{"formula": "La3YAu4Si4", "sg": "C2/m", "xc": "r²SCAN", "computed band gap [eV]": 0.00}
{"formula": "Ta5Nb2", "sg": "I4/mmm", "xc": "r²SCAN", "density [g/cm³]": 14.32, "mean distance to the nearest neighbour [Å]": 2.859, "lattice constant a [Å]": 3.303, "lattice constant c [Å]": 23.18, "mean distance from the Nb site to its 13 nearest neighbours [Å]": 3.027}
{"formula": "Ga4Si2TeSe", "sg": "I-4", "xc": "HSE12", "computed band gap [eV]": 1.52}
{"formula": "AlNiMg2", "sg": "P63/mmc", "case": "-1.5% uniaxial strain along [1-100]", "xc": "HSE06", "volume [Å³/atom]": 16.6}